First-principles data

1. ordered Rb$_{0.75}$K$_{1.25}$O (P$\bar{4}$3m): HSE06 hybrid DFT calculated band gap 2.90 eV
2. cubic vanadium nitride: derived from PBE and from the RPA on formation and cohesion (on PBE's orbitals) correction by the RPA to the formation energy -0.05 eV per atom